First-principles data

Task: estimate the optB88-vdW result for C14N2H6SeS (space group P1, no. 1) (remark: doubtful).
Answer: hole mass (harmonic mean over directions) 0.529 m_e

Task: estimate the PET-MAD-S 1.6 (machine-learned potential) result for Pt5Rh (space group P4/mmm, no. 123).
Answer: elastic constant C44 48.64 GPa, Poisson's ratio (Hill average) 0.399, longitudinal speed of sound in a polycrystal 3.799 km/s, transverse speed of sound in a polycrystal 1.555 km/s and elastic Debye temperature 211.9 K

Q: What does PET-MAD-S 1.6 (machine-learned potential) give for AsLaO8ScV (space group I-4m2, no. 119)?
A: The volume is 13.4 Å³/atom.

Task: estimate the SG4 result for a neutral Al vacancy (next to 10 Al and 2 Cu) in CuAl7 (space group Fm-3m) (64-atom cell, Al-rich) (remark: doubtful: it includes the strain energy of another functional's geometry).
Answer: formation energy 0.98 eV